DFT results

Compound  Symmetry  Case  Functional  Result
Ca-Mg-Sc compound CaMg5Sc4  P4/mmm  substitutional La impurity at the Sc site (LaSc) (next to 8 Mg and 6 Sc), 1 in every 16 substituted  DFT-HSE06  density of states within about 0.4 eV of the Fermi energy 0.752 states/eV per atom
Sc-Mn-Al compound ScMn2Al5  I4/mmm  neutral antisite Al on the Sc sublattice (AlSc), supercell of 32 atoms  DFT-r2SCAN  density of states within about 0.4 eV of the Fermi energy 0.444 states/eV per atom; DOS spin polarization near EF -20.75 %; net spin magnetisation per cell 24.05 Bohr magnetons; highest spin moment of any atom 3.266 Bohr magnetons
Zr6SiSb2  P31m  substitutional Nb impurity at the Zr site (NbZr) (12-fold site), 1 in every 18 substituted  DFT-PBEsol  density of states within about 0.4 eV of the Fermi energy 0.725 states/eV per atom
Y6PSe3S2  C2/m  neutral N interstitial defect (N_i), supercell of 36 atoms  OFR2  density of states within about 0.4 eV of the Fermi energy 0.334 states/eV per atom